LiSO3F (C2/m) | HSE | calculated minimum direct band gap: 8.18 eV | calculated band gap in the presence of spin-orbit coupling: 8.18 eV
NaInSiS4 (#63) | r²SCAN | calculated minimum direct band gap: 2.07 eV
Cs2NiPu3O12 (#166) | HSE | calculated minimum direct band gap: 2.18 eV
C5H8IN3 (#14) | HSE | calculated minimum direct band gap: 2.76 eV | calculated band gap in the presence of spin-orbit coupling: 2.60 eV | calculated smallest direct gap including spin–orbit coupling (SOC): 2.60 eV
Ca2PbSnTe4 (#139) | HSE | calculated minimum direct band gap: 0.72 eV | calculated band gap in the presence of spin-orbit coupling: 0.00 eV
Ba4CaCu2V4F28 (#5) | HSE | calculated minimum direct band gap: 2.03 eV
Ag2MnGeS4 (I-42m) | r²SCAN | calculated minimum direct band gap: 1.19 eV
C30H24Cl6N4O8Zn2 (#2) | r2SCAN+rVV10 | calculated minimum direct band gap: 2.14 eV
La2SnS5 (#55) | HSE | calculated minimum direct band gap: 0.73 eV | calculated band gap in the presence of spin-orbit coupling: 0.59 eV | calculated smallest direct gap including spin–orbit coupling (SOC): 0.73 eV
ZnNi4O5 (#12) | HSE | calculated minimum direct band gap: 3.97 eV
CaEuH2I2 (#99) | HSE | calculated minimum direct band gap: 2.71 eV | calculated band gap in the presence of spin-orbit coupling: 2.40 eV
KPb2UBr8 (#10) | HSE | calculated minimum direct band gap: 2.21 eV